Calculated properties

crystal, symmetry, system, method, lowest optical-branch frequency at the BZ center (negative for an imaginary mode) [cm⁻¹]
SiGe, Pmma, uniaxial [001] strain of +3.6%, GGA-PBE, 102.8
magnesium titanium chromium oxide Mg2TiCrO6, P4/mmm, -, SevenNet-0 (machine-learned potential), -241.2
In3GaS4, Pm, -, PBE+D3(BJ), 49.57
Sc2BN3, P-3m1, -, PW91, -510.3
SnCdSeTe, R3m, cell parameters taken from SnGeSeTe, rVV10, 48.63
Fe-Co compound FeCo2, I4/mmm, -, r²SCAN, 162.1
vanadium tantalum carbide VTaC2, P-6m2, -, GGA-PBEsol, 187.8
lutetium nickel germanide LuNi2Ge2, I4/mmm, -, PET-OMat-S (machine-learned potential), 76.13